{"compound": "La5YIn6", "space_group": "C2/m", "method": "optPBE-vdW", "DOS near EF (about ±0.4 eV) [states/eV per atom]": 0.777}
{"compound": "MgScGa", "space_group": "P31m", "system": "neutral Mg vacancy, 27-atom cell", "method": "PBEsol", "DOS near EF (about ±0.4 eV) [states/eV per atom]": 0.514}